First-principles data

formula & system & theory & remark & IR band intensity per simulation cell (electric field along the surface normal) [km/mol] \\
\hline
Si(110) covered with hydrogen except at the reacting site & band of the bend of SiH bonded to three Si (4 modes per cell) at the reacting site after the step Cl* + H* → HCl(g) (at two bonded surface atoms (Si-Cl and Si-H)), 1.3 nm² cell & r2SCAN+rVV10 & not checked against measurements; this method's intensities are noisy on Si and Ge, and weak ones by twofold or more; the product may have lower forms & 2.2 \\
(101) surface of α-cristobalite SiO₂ with 4.9 Q³ silanols/nm² & band of the N-N stretch of NH2 bonded to Hf and N (mixed with the wag of NH2 bonded to Hf and N; one mode per cell) at the reacting site after the step O-HfCl3* + N2H4 → O-HfCl2(NHNH2)* + HCl (earlier: HfCl4 binds at O-H and loses Cl as HCl), 1.6 nm² cell & r2SCAN+rVV10 & not checked against measurements; the product may have lower forms & 0.5 \\